At the PBE level, MgZn6O7 (Imm2) (+3% biaxial strain in the (001) plane) shows a mean electron effective mass of 0.16 m_e.
According to PBE, hexagonal S8VW3 (P-6m2, No. 187) (remark: doubtful: it includes the strain energy of another functional's geometry) has a formation energy of -0.87 eV/atom.